Simulation summary

ordered Al<sub>0.5</sub>In<sub>0.5</sub>Sb in P-4m2, no. 115 by DFT (PBEsol) -> volume 31.7 Å³ per atom
Ag<sub>2</sub>HgPbS<sub>2</sub>Se<sub>2</sub> in Fmm2, no. 42 by PET-OMat-S (machine-learned potential) -> volume 28.0 Å³ per atom
Ge3Sb2Se2Te4 in R3m by DFT-LDA -> volume 26.5 Å³ per atom
HfZr3Ga4Sb4 in I4mm by DFT (PBEsol) -> volume 21.0 Å³ per atom
ordered Ba<sub>0.2</sub>Sr<sub>0.8</sub>O in C2/m, no. 12 by SevenNet-0 (machine-learned potential) -> volume 18.5 Å³ per atom
LaIrCu in Imma by HSEsol -> volume 17.9 Å³ per atom
TiNbVW in F-43m, no. 216 by MACE-MPA-0 (machine-learned potential) -> volume 16.0 Å³ per atom
Ba<sub>2</sub>CdCu in R3m, no. 160 by HISS -> volume 42.7 Å³ per atom